compound & space group & functional & result \\
\hline
AgPdTe₃ & P1̄, triclinic & r2SCAN+rVV10 & nearest-neighbour bond length d(Pd–Te) 2.65 Å; nearest-neighbour bond length d(Ag–Te) 2.76 Å \\
LiIn₅Se₈ & P4̄2m, tetragonal & r2SCAN+rVV10 & nearest-neighbour bond length d(Li–Se) 2.54 Å; nearest-neighbour bond length d(In–Se) 2.55 Å \\
Y₆Sn₂TeSe₃ & C2/m, monoclinic & r2SCAN+rVV10 & nearest-neighbour bond length d(Y–Se) 2.90 Å; nearest-neighbour bond length d(Y–Sn) 2.97 Å; nearest-neighbour bond length d(Y–Te) 3.08 Å \\
Ta₆IrSb & Pm3̄, cubic & r2SCAN & nearest-neighbour Ta–Ta distance 2.56 Å; nearest-neighbour bond length d(Ta–Ir) 2.90 Å; nearest-neighbour bond length d(Ta–Sb) 2.92 Å \\
Sr₂PdPt & P2₁/m, monoclinic & r2SCAN & nearest-neighbour bond length d(Pd–Pt) 2.76 Å; nearest-neighbour bond length d(Sr–Pd) 3.15 Å \\
Zr₃IrGa₅ & P6̄2m, hexagonal & r2SCAN & nearest-neighbour Ga–Ga distance 2.56 Å; nearest-neighbour bond length d(Ir–Ga) 2.61 Å; nearest-neighbour bond length d(Zr–Ir) 2.74 Å \\
DyFeGe₂O₇ & C2/m, monoclinic & r2SCAN+U & nearest-neighbour bond length d(Ge–O) 1.72 Å; nearest-neighbour bond length d(Fe–O) 1.97 Å; nearest-neighbour bond length d(Dy–O) 2.22 Å \\
C₂₆H₂₄N₂O₁₀S₂Zn & P1̄, triclinic & r2SCAN+rVV10 & nearest-neighbour bond length d(Zn–O) 2.03 Å \\
Rb₃SbCl₆ & P2₁/c, monoclinic & r2SCAN+rVV10 & nearest-neighbour bond length d(Sb–Cl) 2.65 Å; nearest-neighbour bond length d(Rb–Cl) 3.15 Å \\
Co2Nb4MoSe12 & C2/m & r2SCAN+rVV10 & nearest-neighbour bond length d(Co–Se) 2.34 Å; nearest-neighbour bond length d(Mo–Se) 2.50 Å; nearest-neighbour bond length d(Nb–Se) 2.53 Å \\
VCoNi₂ & P4/mmm, tetragonal & r2SCAN & nearest-neighbour Ni–Ni distance 2.46 Å; nearest-neighbour bond length d(V–Co) 2.46 Å \\
nickel arsenide sulfide (NiAsS) & P2₁/c, monoclinic & r2SCAN & nearest-neighbour bond length d(Ni–S) 2.29 Å; nearest-neighbour bond length d(As–S) 2.32 Å \\
Fe₂Mo₂O₇(SeO₃)₂·H₂O & C2/c, monoclinic & r2SCAN+U & nearest-neighbour bond length d(H–O) 0.98 Å; nearest-neighbour bond length d(Mo–O) 1.69 Å; nearest-neighbour bond length d(Se–O) 1.69 Å; nearest-neighbour bond length d(Fe–O) 1.93 Å \\
Y₆AgGa₂ & Immm, orthorhombic & r2SCAN & nearest-neighbour Ga–Ga distance 2.51 Å; nearest-neighbour bond length d(Y–Ga) 2.88 Å; nearest-neighbour bond length d(Y–Ag) 3.17 Å \\
BaGa₂ZrCl₈ & P2/m, monoclinic & r2SCAN+rVV10 & nearest-neighbour bond length d(Zr–Cl) 2.43 Å; nearest-neighbour bond length d(Ga–Cl) 2.80 Å; nearest-neighbour bond length d(Ba–Cl) 3.06 Å \\
Ba₂Zn₄GaAl₃ & P4̄m2, tetragonal & r2SCAN & nearest-neighbour bond length d(Zn–Al) 2.63 Å; nearest-neighbour bond length d(Zn–Ga) 2.67 Å; nearest-neighbour bond length d(Ba–Zn) 3.45 Å \\
LaNiZnGe₂ & P4/nmm, tetragonal & r2SCAN & nearest-neighbour bond length d(Ni–Ge) 2.38 Å; nearest-neighbour bond length d(Zn–Ge) 2.61 Å; nearest-neighbour bond length d(La–Ge) 3.19 Å \\
Ta2MoAu & P4/mmm & r2SCAN & nearest-neighbour bond length d(Ta–Mo) 2.76 Å; nearest-neighbour bond length d(Ta–Au) 2.87 Å \\
Y3ZrCo8 & R3m & r2SCAN & nearest-neighbour Co–Co distance 2.47 Å; nearest-neighbour bond length d(Y–Co) 2.90 Å; nearest-neighbour bond length d(Zr–Co) 2.90 Å \\
VW₅Ir₆ & Immm, orthorhombic & r2SCAN & nearest-neighbour bond length d(W–Ir) 2.72 Å; nearest-neighbour bond length d(V–Ir) 2.74 Å \\
CaAgSn₂ & I4/mmm, tetragonal & r2SCAN & nearest-neighbour bond length d(Ag–Sn) 2.95 Å; nearest-neighbour bond length d(Ca–Ag) 3.14 Å; nearest-neighbour bond length d(Ca–Sn) 3.24 Å \\
rhodium monoboride (RhB) & Pnma, orthorhombic & r2SCAN & nearest-neighbour B–B distance 1.96 Å; nearest-neighbour bond length d(Rh–B) 2.21 Å \\
Ba₄Au₃ & C2/m, monoclinic & r2SCAN & nearest-neighbour bond length d(Ba–Au) 3.27 Å \\
Fe₃CrSn₂(PO₄)₆ & R3, rhombohedral & r2SCAN+U & nearest-neighbour bond length d(P–O) 1.50 Å; nearest-neighbour bond length d(Cr–O) 1.90 Å; nearest-neighbour bond length d(Fe–O) 1.90 Å; nearest-neighbour bond length d(Sn–O) 2.13 Å \\